DFT results

reaction Mo(CH2CHCH2)Cp(CO)* → Mo(CH2CHCH2)(Cp)* + CO* on Mo(110) by optB88-vdW//rev-vdW-DF2 (remark: the same calculation in rev-vdW-DF2 missed its lab check) => forward barrier E_a,fwd, referenced to the adsorbed reactant 0.81 eV
Al–CH3CH(CH2)CH3 bond cleavage in Al(CH3CH(CH2)CH3)2Cl* giving Al(CH3CH(CH2)CH3)Cl* + CH3CH(CH2)CH3* on the Al termination of RuAl(100) by RPBE//rev-vdW-DF2 => forward barrier E_a,fwd, referenced to the adsorbed reactant 0.59 eV, TS energy vs. gas-phase reactant 0.12 eV
cleavage of adsorbed SiBr4 into adsorbed SiBr3 and one Br adatom on the Si-terminated (021) face of TiSi2 in the C49 structure (lattice constants ordered a < c < b) by r2SCAN+rVV10//rev-vdW-DF2 (remark: the same calculation in rev-vdW-DF2 missed its lab check) => forward barrier E_a,fwd, referenced to the adsorbed reactant 0.45 eV, TS energy vs. gas-phase reactant 0.00 eV
the reaction SiCl(CH3)3* → Si(CH3)3* + Cl* on Cu(111) by RPBE//rev-vdW-DF2 (remark: the reactant is unbound in this method, so this means little) => forward barrier E_a,fwd, referenced to the adsorbed reactant 1.39 eV
the reaction NH* → H* + N* on Ru/Si-terminated CsCl-type RuSi(110) by RPBE//rev-vdW-DF2 => forward barrier E_a,fwd, referenced to the adsorbed reactant 1.42 eV
the reaction CH2CH* → CH2C* + H* on Si-terminated NiSi2(111) by r2SCAN+rVV10//rev-vdW-DF2 (remark: the same calculation in rev-vdW-DF2 missed its lab check) => forward barrier E_a,fwd, referenced to the adsorbed reactant 1.56 eV
reaction Ti(NH3)CpCl3* → Ti(NH3)CpCl2* + Cl* on N/Ti-terminated TiN(100) by r2SCAN+rVV10//rev-vdW-DF2 (remark: the same calculation in rev-vdW-DF2 missed its lab check) => forward barrier E_a,fwd, referenced to the adsorbed reactant 0.55 eV
the reaction chain-C6* → CCCCC* + C* on Si-terminated MnP-type RhSi(011) (axes b < a < c), chain-C6: a chain of bare carbon atoms by r2SCAN+rVV10//rev-vdW-DF2 (remark: the same calculation in rev-vdW-DF2 missed its lab check) => forward barrier E_a,fwd, referenced to the adsorbed reactant 2.32 eV
the reaction MoO(OH)* → MoO2* + H* on Si-terminated Mo5Si3(110) by optB88-vdW//rev-vdW-DF2 (remark: the same calculation in rev-vdW-DF2 missed its lab check) => forward barrier E_a,fwd, referenced to the adsorbed reactant 1.03 eV
reaction IrO(chd)* → Ir(chd)* + O* on Ir(111), chd: 1,3-cyclohexadiene by RPBE//rev-vdW-DF2 => forward barrier E_a,fwd, referenced to the adsorbed reactant 0.02 eV
reaction Pt(CH3)3(Cp)* → Pt(CH3)2(Cp)* + CH3* on Si-terminated PtSi(011) (axes b < a < c) by rev-vdW-DF2 (remark: this method missed its lab check) => forward barrier E_a,fwd, referenced to the adsorbed reactant 0.38 eV, TS energy vs. gas-phase reactant -0.45 eV
fragmentation of adsorbed SiH3SiH into SiH3 and SiH adspecies on Si-terminated CoSi2(111) by RPBE//rev-vdW-DF2 (remark: an earlier saddle may be higher) => forward barrier E_a,fwd, referenced to the adsorbed reactant 0.62 eV